bare a-Al2O3, Cl atom (bonded to Al of the surface) of reacted HCl (split into Cl (on Al) and H (on O)), coverage = 0.90/nm2 by PBEsol ΔSCF on r2SCAN+rVV10 geometries (remark: its lab check passed, but had no case like this; one small patch, and a learned potential made the glass; other products may be lower) → Cl 2p3/2 XPS binding energy referred to the vacuum level of the surface before adsorption and calibrated to a single measured peak 204.40 eV